formula, system, functional, remark, min E_seg vs. substitutional solute in bulk WSi2 (E_seg < 0: segregation favored) [eV]
As replacing Si at the (211) twin in C11b-structured WSi2, solute coverage of one atom per 0.85 nm², RPBE, not checked against measurements, -0.71